Compound & Symmetry & System & Theory & Remark & Result & experimental value \\
\hline
cubic MnSc$_{2}$Se$_{4}$ & Fd$\bar{3}$m, #227 & - & r²SCAN + spin-orbit coupling & - & Mn orbital moment for magnetization along [011] 0.011 μB; Mn orbital moment for magnetization along [0 1 $\bar{1}$] 0.011 μB & - \\
rhombohedral FeBr$_{3}$ & R$\bar{3}$, #148 & - & r²SCAN + spin-orbit coupling & - & local orbital moment on Fe for spin quantisation along the c axis 0.063 μB; local orbital moment on Br for spin quantisation along the c axis 0.018 μB; Fe orbital moment for magnetization along the a axis 0.061 μB; Br orbital moment for magnetization along the a axis 0.017 μB & - \\
NiRhPt & I4mm & - & r2SCAN & - & electric field gradient V$_{zz}$ at Ni -1.02 ×10²¹ V/m²; absolute value of the nuclear quadrupole coupling constant of nickel 3.99 MHz; highest Ni NQR frequency 1.99 MHz & - \\
cubic ScGaF$_{6}$ & Fm$\bar{3}$m, #225 & conduction electrons & HSE06 + spin-orbit coupling & - & maximum power factor divided by relaxation time at 600 K 17 ×10¹⁰ W/(m K² s); maximum power factor divided by relaxation time at 900 K 20 ×10¹⁰ W/(m K² s) & - \\
tetragonal Ca$_{3}$Mn$_{2}$O$_{7}$ & I4/mmm, #139 & - & r2SCAN & - & AFM ordering temperature (T$_{N}$) 110 K; magnetic ordering temperature in the mean-field approximation 246 K; Weiss temperature θ$_{W}$ -365 K; magnon bandwidth W 41 meV; speed of the fastest magnons 15 km/s & Ca3Mn2O7 (Ruddlesden-Popper, Cmc21): Néel temperature = 115 K (approximate, onset of magnetic reflections, neutron diffraction) \\
Mn2Pd6Cu & P42/mnm & - & r²SCAN + spin-orbit coupling & - & magnetocrystalline anisotropy K 0.18 MJ/m³; magnetocrystalline anisotropy (MCA) 0.075 meV per magnetic atom & - \\
GaGeTe/GeSe vdW heterojunction & - & - & r²SCAN+rVV10 with HSE06 band edges & this method failed a lab check: barrier for holes & VBM of GeSe relative to GaGeTe 0.377 eV & - \\
orthorhombic TiAuGa & Immm, #71 & Mössbauer hyperfine parameters of 197Au & r2SCAN & - & Mössbauer quadrupole splitting of gold 1.73 mm/s; electric field gradient V$_{zz}$ at Au 15.9 ×10²¹ V/m²; EFG asymmetry (Au) 0.41 & - \\
orthorhombic SrGaAs & Pnma, #62 & - & r²SCAN + spin-orbit coupling & The undoped crystal's own electrons and holes change the coefficient by 10 μV/K or more up to 10²⁰ per cm³ at 300 K, up to 10²⁰ at 600 K and up to 10²⁰ at 900 K, and the second set's often at heavier doping and lower temperature too. Those values hang on the overlap, and on giving electrons and holes the same relaxation time. r2SCAN can close a real gap & intrinsic a-axis thermopower at 300 K -8 μV K⁻¹ & - \\
Cu2CdGeSe2S2 & Fmm2 & holes & HSE06 + spin-orbit coupling & - & maximum S²σ/τ at 300 K for abs(S) ≥ 100 μV/K 12 ×10¹⁰ W/(m K² s) & - \\
n = 3 Ruddlesden-Popper Ca$_{4}$Ti$_{3}$O$_{10}$ & - & conduction electrons & r²SCAN + spin-orbit coupling & - & Seebeck coefficient S at T = 600 K and doping concentration 1e+18 cm⁻³ -648 μV K⁻¹; Seebeck coefficient S at T = 600 K and doping concentration 1e+19 cm⁻³ -450 μV K⁻¹; Seebeck coefficient S at T = 600 K and doping concentration 1e+20 cm⁻³ -255 μV K⁻¹; Seebeck coefficient S at T = 600 K and doping concentration 1e+21 cm⁻³ -87 μV K⁻¹ & - \\
tetragonal CsMn$_{2}$P$_{2}$ & I4/mmm, #139 & - & r²SCAN + spin-orbit coupling & - & local orbital moment on Mn for spin quantisation along the c axis 0.005 μB; Mn orbital moment for magnetization along the a axis 0.008 μB & - \\